formula	space group	functional	result
Co2RuSc4	R-3m, rhombohedral	r2SCAN	formation energy -0.22 eV/atom
IrMo2Ta3	P4/mmm, tetragonal	r2SCAN	unscreened free-carrier plasma energy ħω_p 4.42 eV; lowest bare plasma energy over all polarisations 3.94 eV; ħω of the lowest plasmon 15.83 eV; quasi-static Q_LSPR (−ε1/ε2) at 633 nm 0.12; opaque-surface solar absorptance α_sol 36 %; visible light transmission (VLT) through a 10 nm film 13 %
BrO3RbU	P2_1/m, monoclinic	r2SCAN	oxygen 2p occupation number per atom 4.4; VBM-referenced center of mass of the occupied O 2p partial DOS -2.56 eV; bromine 4p occupation number per atom 5.4; VBM-referenced center of mass of the occupied Br 4p partial DOS -1.10 eV
Ag2AlGaO4	I-4, tetragonal	r2SCAN	silver 4d occupation number per atom 9.9; VBM-referenced center of mass of the occupied Ag 4d partial DOS -1.74 eV; gallium 4s occupation number per atom 0.5; VBM-referenced center of mass of the occupied Ga 4s partial DOS -6.59 eV; gallium 4p occupation number per atom 0.8; VBM-referenced center of mass of the occupied Ga 4p partial DOS -4.39 eV